With hybrid DFT (HSE06), we obtain for monoclinic Ir$_{2}$NiPtCu$_{6}$ [#6] (remark: doubtful: it includes the strain energy of another functional's geometry) a ΔE$_{f}$ of 0.02 eV/atom. Measurements on V3Sn (Pm-3n) find a formation enthalpy of -66.9 kJ/mol, or -0.173 eV/atom (cubic, 298 K). Calculations on A15 V$_{3}$Sn with hybrid DFT (HSE06) (remark: doubtful: it includes the strain energy of another functional's geometry) yield a ΔE$_{f}$ of -0.15 eV/atom. Calculations on V6GaNi [Pm-3] (1 + 1 superlattice) with DFT-LDA yield an electronic DOS in a window of about ±0.4 eV centered on the Fermi energy of 1.383 states/eV per atom and a largest atomic spin magnetic moment of 0.000 Bohr magnetons. Calculations on tetragonal ordered Cs$_{0.5}$Na$_{0.5}$ZnP [#99] with DFT (r2SCAN) yield a volume per atom of 24.4 Å³/atom. Calculations on orthorhombic Ti$_{2}$Pt$_{3}$ [#63] with hybrid DFT (HSE06) yield a theoretical electronic band gap of 0.00 eV. With rMS-RPBEl, we obtain for Mg2RuAg [P4/mmm] a theoretical electronic band gap of 0.00 eV. Calculations on Zr2Ir4SnSi [C2/m] (2 + 2 superlattice) with vdW-DF-cx (remark: doubtful: it includes the strain energy of another functional's geometry) yield a ΔE$_{f}$ of -0.66 eV/atom. With hybrid DFT (HSE06), we obtain for orthorhombic ZrVCN [#51] an electronic DOS in a window of about ±0.4 eV centered on the Fermi energy of 0.325 states/eV per atom. With SevenNet-0 (machine-learned potential), we obtain for tetragonal Sc$_{2}$Ni$_{8}$ZnAu [#115] (2/2 SL) a ΔE$_{f}$ of -0.40 eV/atom. With hybrid DFT (HSE06), we obtain for monoclinic Cs$_{2}$AuCuTe$_{2}$ [#12] a volumetric mass density of 4.797 g cm⁻³, an avg. NN distance r$_{NN}$ of 2.979 Å, a lattice parameter a of 16.75 Å, a lattice constant b of 5.787 Å, a c-axis lattice parameter of 5.583 Å and a cell angle beta (conventional cell) of 90.35 °. With DFT (r2SCAN), we obtain for orthorhombic TiAg$_{3}$ [#59] an electronic DOS in a window of about ±0.4 eV centered on the Fermi energy of 0.707 states/eV per atom. Calculations on tetragonal Fe$_{3}$Co$_{2}$Ir$_{2}$Cu [#123] (2/2 SL) with DFT-LDA (remark: doubtful: it includes the strain energy of another functional's geometry) yield a ΔE$_{f}$ of 0.08 eV/atom. Calculations on tetragonal ordered Sn$_{0.5}$Si$_{0.5}$O$_{2}$ [#119] with DFT-LDA yield an electron effective mass m* of 0.32 m₀. With hybrid DFT (HSE06), we obtain for orthorhombic Cs$_{2}$Tl$_{2}$NiPdSe$_{4}$ [#31] (2/2 SL) a theoretical electronic band gap of 1.06 eV. With DFT (r2SCAN), we obtain for Au2In2Bi [P-3m1] a ΔE$_{f}$ of -0.15 eV/atom. Calculations on monoclinic TiHfCN [#12] with hybrid DFT (HSE06) yield a theoretical electronic band gap of 0.00 eV.